First-principles data

Task: estimate the harmonic transition-state theory on RPBE//rev-vdW-DF2 result for the conversion of the SiCl3OC(CH3)(CHC(CH3)(O)) adsorbate to acetylacetonate and SiCl3 adspecies at the Si-terminated (011) face of PtSi (Miller indices for a unit cell with b < a < c) (acac: acetylacetonate) (remark: a lower, chelated state may have been missed; only an estimate, as no saddle converged).
Answer: log10(k_1/s⁻¹), forward step, T = 200 °C -2.1, log10(k_1/s⁻¹), forward step, T = 300 °C 0.6 and log10(k_1/s⁻¹), forward step, T = 400 °C 2.4

Q: What does DFT-HSE06 give for a substitutional nitrogen impurity (N_O) in low-density (5.24 g cm⁻³) amorphous InGaZnO4 (O site originally coordinated by two Ga (1.86, 1.90 Å) and two Zn (2.03, 2.27 Å), Fermi level at the CBM, relative to ½N2 and ½O2) (remark: a learned potential made the glass; not checked against measurements, and a related check on crystals missed; one site in one model)?
A: The defect formation energy, q = -1 is 3.33 eV.

Task: estimate the ωB97M-V//r²SCAN+rVV10 result for CH4 adsorbed on α-cristobalite SiO2(101) with 4.9 Si-CH3 per nm² (coverage 0.61 per nm², intact) (remark: not checked against measurements).
Answer: E_ads (negative for stable adsorption) -0.15 eV

Q: What does harmonic transition-state theory on rev-vdW-DF2 give for CCHCC* dissociation into CHCC* and C* on Ru(0001) (remark: this method missed its lab check on barriers)?
A: The log10(k_1/s⁻¹), forward step, T = 200 °C is 2.1, the log10(k_1/s⁻¹), forward step, T = 300 °C is 4.0, the log10(k_1/s⁻¹), forward step, T = 400 °C is 5.4 and the log10 of the reverse rate constant in s⁻¹ at 300 °C, per site at unit coverages is 2.7.

Q: What does PBEsol at r²SCAN's lattice give for a pair made of silicon at the hafnium position and an oxygen interstitial in m-hafnium(IV) oxide (charge -2, at a 3-fold site of O, C1 symmetry, local vibrational mode: the 2nd highest of 3) (remark: its lab check passed, but had no case like this)?
A: The harmonic wavenumber is 871 1/cm.

Task: estimate the r²SCAN+rVV10 result for the etch step F2(g) → F (on a further Si and a further Si) + F (on the site's neighbour Si), with the surface's Si-Si parted (the first reaction of F2 near the Si-Si back bond of (*Si)2(*SiF)SiF; biaxially strained by +2%) on Si(100)-(2×1), with one F on each dimer atom (1.23 nm² cell).
Answer: ZPE correction to ΔE_rxn (product relative to separated reactants) 0.04 eV

Task: estimate the transition-state theory on optB88-vdW//r²SCAN+rVV10 result for tricarbonyl(trimethylenemethane)ruthenium adsorbed on a full inhibitor layer of dichlorodimethylsilane (bound by SiMe2Cl2 + H* → SiC2H6Cl* + HCl; 2.6 per nm²), less one molecule per cell, on a-Si3N4 slab terminated by NH2 (4.3 nm⁻²) and NH (4.3 nm⁻²) (simulation cell cross-section 1.16 nm²) (remark: not checked against measurements; one patch of a glass that a learned potential made; the slab has a lower form; with estimated vibrations).
Answer: Arrhenius E_des for intact molecular desorption at 250 °C 0.68 eV, log10(k_des/s⁻¹) for molecular desorption at 150 °C 9.4, log10(k_des/s⁻¹) for molecular desorption at 250 °C 11.0 and log10(k_des/s⁻¹) for molecular desorption at 350 °C 12.0

Q: What does PBE0-D3(BJ)//ωB97X-D3(BJ) give for the exchange reaction Si(CH3)4(g) + Zn(C2H5)2(g) → Si(CH2CH3)(CH3)3(g) + Zn(C2H5)(CH3)(g) (remark: not checked against measurements)?
A: The enthalpy barrier at 298 K with respect to the free reactants on the singlet potential energy surface is 201.2 kJ mol⁻¹.

Task: estimate the rev-vdW-DF2 result for *SiFI → *SiI + *F on NiSi2(111) (Si-terminated) (remark: this method missed its lab check; only an estimate, as no saddle converged).
Answer: E_a from the adsorbed reactant 0.64 eV

Q: What does HSE06 ΔSCF on r²SCAN geometries give for P on Si's site in ZrSiO4 [I41/amd] (charge +1, atom: Si with 4 O at 1.62 to 1.63 Å, 3.6 Å from the defect) (remark: such values missed their lab check; the frozen core may make Si's shifts 10 to 20% too large)?
A: The change in silicon 2p binding energy from its perfect-crystal value is 0.25 eV.

Q: What does r²SCAN+rVV10 give for HfCl4 adsorbed at the bare (110) facet of GaSb (adsorbed without dissociation, 0.63/nm²)?
A: The shortest adsorbate–surface Hf–Sb distance is 3.16 Å and the largest change in Hf-Cl bond length on adsorption is 0.084 Å.

Q: What does DFT-r2SCAN give for the Σ9 (111)/(-1-15)[1-10] asymmetric tilt grain boundary in bcc Ta (remark: this method missed its lab check; may depend on the cell's size)?
A: The grain boundary formation energy is 1.401 J/m^2 and the area-normalised excess volume is 0.21 Å.

Q: What does DFT-HSE06 give for barium at the silicon position in 3C-carborundum (defect charge +2, spin magnetic moment 4 μ_B)?
A: The onsite force constant Φ_ii of the barium atom along any direction is 13.6 eV/Å².

Task: estimate the r²SCAN+rVV10 result for a surface Cu atom (bonded to 9 Cu, and to N of the adsorbate; 0.2 Å above the adsorbate-free surface's top heavy atom) beside intact adsorbed HNMe2 on bare Cu(111) (coverage 1.14 per nm²).
Answer: lower end of the Cu–Cu bond-length range 2.55 Å, largest bond length d(Cu–Cu) 2.62 Å and substrate–adsorbate bond distance d(Cu–N) 2.12 Å

Task: estimate the LAK ΔSCF on r²SCAN geometries result for an O atom (neighbours Ga at 1.82 Å (which has 4 O), Zn at 1.94 Å (4 O), In at 2.13 Å (5 O); 2.5 Å from the defect) at interstitial H (charge -1; as H on metal; nearest metals Zn at 1.7 Å, In at 1.9 Å, Zn at 2.5 Å, Ga at 3.0 Å and In at 3.1 Å) in amorphous In-Ga-Zn oxide (In:Ga:Zn = 3:1:1) (remark: not checked against measurements; a learned potential made the glass; usually not the lowest form at this charge; without the cell's charged background, about 0.2 eV higher per unit of positive charge).
Answer: oxygen 1s core-level binding energy minus its mean value in the film without defects -0.21 eV

Q: What does ωB97X-D3(BJ) give for the gas-phase reaction SiCl3(CH2CH2CH3) + Si(O)(OSiH3)2 → SiCl(OSiH3)2(OSiCl2(CH2CH2CH3)) (second reactant: a molecular model of a silanone, which is an Si=O; surface modeled: silica)?
A: The reaction entropy ΔS_r (298 K, 1 bar) is -192.6 J/(mol K) and the ZPE correction to ΔH_rxn is 8.0 kJ mol⁻¹.